When antipolar orthorhombic (Pbca) HfO2 with Zr on 25% of the cation sites (stress-free, one quasi-random Hf24Zr8O64 cell) is calculated with LDA, the calculated band gap (counting any defect levels) is 4.09 eV. We ran HSE06 on r2SCAN+rVV10 geometries on polar orthorhombic (Pca21) ZrO2 with La on 6.25% of the cation sites and compensating vacancies on 1.56% of the O sites, with the dopants filling adjacent cation planes in turn, normal to the polar phase's c axis (stress-free, Zr30La2O63 cell, uniform polarization reversal through the tetragonal structure) and found that its calculated band gap (at the transition state) is 5.05 eV. When an antiparallel bilayer of PtSe2 in AbC AcB stacking (at -2% biaxial strain, sites lettered from the bottom, anions in capitals) is calculated with r2SCAN+rVV10 (remark: not checked against measurements), the calculated band gap is 0.95 eV. When wurtzite AlN with In on 4.17% of the cation sites (stress-free, one quasi-random Al46In2N48 cell) is calculated with HSE06 (remark: this method missed its lab check), the calculated band gap (counting any defect levels) is 5.19 eV. We ran HSE06 on r2SCAN+rVV10 geometries on polar orthorhombic ZrO2 (space group 29) with a cation-site Ce fraction of 6.25% (0 GPa, one Zr30Ce2O64 quasirandom supercell, spatially uniform +P to −P switching, tetragonal pathway) and found that its calculated band gap (at the transition state) is 4.14 eV. When monoclinic HfO2, space group P21/c (in-plane cell vectors of the polar phase's (101) plane scaled by -3% biaxial strain, own orientation of lowest energy) is calculated with LDA (remark: not checked against measurements; the monoclinic phase is strongly distorted), the calculated band gap is 4.39 eV. When Zn-Mo co-doped wurtzite GaN with 6.25% Zn and 2.08% Mo on the cation sites (no applied stress, one SQS realization with cell contents Ga44Zn3MoN48) is calculated with r2SCAN (remark: the same calculation in HSE06 missed its lab check), the calculated band gap (counting any defect levels) is 1.10 eV. We ran DD-PBE0 on r2SCAN+rVV10 geometries on rutile-phase TiO2 (epitaxial (001) film with 50% of the strain needed to match SnO2, I-4 symmetry) (remark: not checked against measurements; its symmetry isn't settled) and found that its calculated band gap is 3.12 eV. When rock salt AlN with Zn on 25% of the cation sites and Ta on 12.5% of the cation sites (stress-free, one quasi-random Al30Zn12Ta6N48 cell) is calculated with r2SCAN+rVV10 (remark: the same calculation in HSE06 missed its lab check), the calculated band gap (counting any defect levels) is 1.20 eV. We ran HSE06 on r2SCAN+rVV10 geometries on zinc blende ZnO doped with 58.3% Mg on the cation sites (no applied stress, one SQS realization with cell contents Mg28Zn20O48) (remark: this method missed its lab check) and found that its calculated band gap (counting any defect levels) is 3.81 eV. When a rutile TiO2 supercell (8 formula units) with 2 Hf substituting for Ti (single SQS, zero stress, space group P1) is calculated with DD-PBE0 on r2SCAN+rVV10 geometries (remark: not checked against measurements), the calculated band gap is 3.51 eV. When monoclinic (P21/c) Hf0.5Zr0.5O2 with Ta on 6.25% of the cation sites and N on 3.12% of the anion sites (stress-free, one quasi-random Hf15Zr15Ta2O62N2 cell) is calculated with HSE06 (remark: not checked against measurements), the calculated band gap (counting any defect levels) is 4.93 eV. When O-deficient, Sb-doped monoclinic ZrO2 (P21/c), 6.25% of cation sites holding Sb and 1.56% of O sites empty for charge neutrality (no applied stress, one SQS realization with cell contents Zr30Sb2O63) is calculated with PBEsol (remark: not checked against measurements), the calculated band gap (counting any defect levels) is 1.98 eV. When tin-doped tetragonal-phase Hf0.5Zr0.5O2 (P42/nmc), doping level 6.25% of cation sites (film constrained in plane to the (111) net of the polar phase, biaxially strained by 0%, own lowest-energy orientation, alloy modeled by one Hf15Zr15Sn2O64 SQS) is calculated with PBEsol (remark: not checked against measurements), the calculated band gap (counting any defect levels) is 4.02 eV. We ran r2SCAN on Zn-Sn co-doped wurtzite AlN with 12.5% Zn and 12.5% Sn on the cation sites (no applied stress, one SQS realization with cell contents Al36Zn6Sn6N48) (remark: the same calculation in HSE06 missed its lab check) and found that its calculated band gap (counting any defect levels) is 1.78 eV. We ran HSE06 on r2SCAN+rVV10 geometries on polar orthorhombic (Pca21) Hf0.5Zr0.5O2 with Al on 6.25% of the cation sites and compensating vacancies on 1.56% of the O sites (clamped to the polar phase's (001) plane at -1% biaxial strain, in its own lowest orientation, one quasi-random Hf15Zr15Al2O63 cell) (remark: not checked against measurements) and found that its calculated band gap (counting any defect levels) is 5.23 eV. When antipolar Pbca-Hf0.5Zr0.5O2 with 6.25% of the host cations replaced by germanium (film constrained in plane to the (001) net of the polar phase, biaxially strained by -1%, own lowest-energy orientation, alloy modeled by one Hf15Zr15Ge2O64 SQS) is calculated with HSE06 on r2SCAN+rVV10 geometries (remark: not checked against measurements), the calculated band gap (counting any defect levels) is 5.14 eV. When Ca-alloyed SrTiO3 perovskite with 2 Ca on the Sr sublattice per 8 formula units (one quasi-random cell, stress-free, space group Pmm2) is calculated with PBEsol (remark: not checked against measurements), the calculated band gap is 2.10 eV. When wurtzite AlN with 33.3% Lu on the cation sublattice ((0001)-oriented film at -2% biaxial strain, single Al32Lu16N48 special quasirandom structure) is calculated with HSE06 on r2SCAN+rVV10 geometries (remark: this method missed its lab check), the calculated band gap (counting any defect levels) is 4.41 eV. When wurtzite AlN with Ca on 16.7% of the cation sites and Hf on 16.7% of the cation sites ((0001) film at +1% biaxial strain, one quasi-random Al32Ca8Hf8N48 cell) is calculated with HSE06 on r2SCAN+rVV10 geometries (remark: this method missed its lab check), the calculated band gap (counting any defect levels) is 2.91 eV. We ran LDA on Al0.75Sc0.25N in the NaCl (B1) structure with 18.8% hafnium on the metal sites and compensating metal vacancies on 6.25% of them (no applied stress, one SQS realization with cell contents Al24Sc12Hf9N48) (remark: the same calculation in HSE06 missed its lab check) and found that its calculated band gap (counting any defect levels) is 0.67 eV. We ran r2SCAN+rVV10 on the 180° domain wall on the (31-40) plane in wurtzite AlN (IDB* model, kink interval 3½ cells, step mechanism: kink motion, biaxial strain (in the plane perpendicular to the polarization axis): -2%) (remark: not checked against measurements; small changes of the gap are unreliable) and found that its calculated band gap (of a single domain, on the supercell's k-mesh) is 5.26 eV, its calculated band gap (with the walls, on the supercell's k-mesh) is 5.18 eV, its valence band edge relative to a single domain's is 0.06 eV and its conduction band edge relative to a single domain's is -0.02 eV. We ran HSE06 on O-deficient, La-doped monoclinic HfO2 (P21/c), 6.25% of cation sites holding La and 1.56% of O sites empty for charge neutrality (no applied stress, one SQS realization with cell contents Hf30La2O63) (remark: not checked against measurements) and found that its calculated band gap (counting any defect levels) is 5.18 eV. We ran HSE06 on r2SCAN+rVV10 geometries on antipolar orthorhombic Pbca ZrO2 with a magnesium cation fraction of 3.12% and a compensating oxygen-vacancy concentration of 1.56% of O sites (film constrained in plane to the (001) net of the polar phase, biaxially strained by +3%, own lowest-energy orientation, alloy modeled by one Zr31MgO63 SQS) (remark: not checked against measurements) and found that its calculated band gap (counting any defect levels) is 5.23 eV. When ZrO2:(Al,F) in the polar Pca2₁ phase, 12.5% cation-site Al and 6.25% anion-site F (no applied stress, one SQS realization with cell contents Zr28Al4O60F4) is calculated with HSE06 on r2SCAN+rVV10 geometries (remark: not checked against measurements; the polar phase is strongly distorted; a more distorted form of the stress-free polar phase is lower), the calculated band gap (counting any defect levels) is 5.69 eV. We ran LDA on charge-compensated Gd/Si co-doped polar orthorhombic Hf0.5Zr0.5O2 (Pca2_1) with Gd on 6.25% and Si on 3.12% of cation sites and vacancies on 1.56% of O sites (no applied stress, one SQS realization with cell contents Zr15Hf14Gd2SiO63) (remark: not checked against measurements; 4f levels left out) and found that its calculated band gap (counting any defect levels) is 3.67 eV. We ran HSE06 on r2SCAN+rVV10 geometries on wurtzite ZnO with 33.3% Mg on the cation sublattice ((0001) film, -1% biaxial strain, one Zn32Mg16O48 SQS, lowest-barrier unconstrained switching path found, 48 f.u.) and found that its calculated band gap (at the transition state) is 3.32 eV. We ran r2SCAN+rVV10 on a parallel heterobilayer of HfSe2 on ZrSe2 with AbC AbC stacking (stacking written from the bottom layer up, anion sites capitalized, lattice mismatch fully accommodated by strain) (remark: not checked against measurements) and found that its calculated band gap is 0.74 eV. When antipolar Pbca Hf0.5Zr0.5O2 co-doped with 6.25% Al and 3.12% Ce on the cation sublattice and charge-compensated by 1.56% vacancies on the O sublattice (no applied stress, one SQS realization with cell contents Zr15Hf14Al2CeO63) is calculated with HSE06 on r2SCAN+rVV10 geometries (remark: not checked against measurements), the calculated band gap (counting any defect levels) is 3.74 eV. We ran HSE06 on r2SCAN+rVV10 geometries on w-Ga0.75Sc0.25N with 6.25% O on the anion sublattice and 2.08% compensating vacancies on the cation sublattice (stress-free, one Ga35Sc12N45O3 SQS, most favourable unconstrained ferroelectric reversal path identified in a cell of 48 f.u.) and found that its calculated band gap (at the transition state) is 3.03 eV. When wurtzite-type GaN with charge-balanced vacancy concentrations of 4.17% on the cation sublattice and 4.17% on the N sublattice (variable-cell relaxation to zero stress, Ga46N46 supercell) is calculated with r2SCAN (remark: the same calculation in HSE06 missed its lab check), the calculated band gap (counting any defect levels) is 0.97 eV. When the 8-formula-unit perovskite SrTiO3 cell containing 1 Sc and 1 Ta in place of Ti atoms (most stable configuration found, fully relaxed cell, P1 symmetry) is calculated with HSE06 on r2SCAN+rVV10 geometries (remark: not checked against measurements; functionals give different space groups), the calculated band gap is 3.44 eV.